Calculated properties

Calculations on H interstitial in amorphous In-Ga-Zn-O (In:Ga:Zn = 10:1:1) (Fermi level at the conduction band minimum, against ½H2) with DD-PBE0 (remark: a learned potential made the glass; not checked against measurements) yield a σ of the defect formation energy E^f over all sampled sites for q = +1 of 0.25 eV and an intersite standard deviation of the energy of formation at charge -1 (hydride centres only at charge -1) of 0.39 eV.
With r²SCAN+rVV10//rev-vdW-DF2, we obtain for the surface reaction SiHBr$_3$(a) → SiHBr$_2$(a) + Br(a) on the Si termination of hexagonal MoSi$_2$(10$\bar{1}$1) (remark: the same calculation in rev-vdW-DF2 missed its lab check; the saddle is mainly another motion than the bond's breaking; further bonds break past the saddle) an activation energy from the adsorbed reactant of 0.33 eV and a transition-state energy referenced to the vapour-phase reactant of -0.19 eV.
Calculations on the reaction B-C + NH3 → B-NH2 + H-C of one molecule with one B-C bond in amorphous SiBCN with 8% H (modelled as Si28B24N54C8H10) (at one 1.72 Å bond picked for a low transition state, with the attacked B bonded to 1 N and 2 C, and the leaving C to 4 B at angles of 87°, 109° and 119° to the bond) with r²SCAN+rVV10 (remark: this method missed its lab check on reaction energies; the glass is a bond-switching model; this glass's gap and easiest reactions may be those of defects) yield a reaction energy relative to the gas-phase molecule and the pristine glass (negative = exothermic) of -1.41 eV.
With PBEsol on r²SCAN+rVV10 geometries, we obtain for a (001)-oriented SrMoO$_3$/P4mm-KNbO$_3$/SrMoO$_3$ heterostructure with MoO$_2$-terminated electrodes under short-circuit boundary conditions (17 cation planes thick, ending in KO, cubic perovskite SrMoO3 strained to fit the film, abrupt single-domain model) (remark: the same calculation in r2SCAN+rVV10 missed its lab check; sensitive to the k-mesh; carriers spilled into the film in r2SCAN+rVV10, so barriers and fields reflect a pinned band edge, not the interface; includes any change in the interface's bonding) a Φ$_n$(P away from electrode) − Φ$_n$(P toward electrode) of 0.41 eV.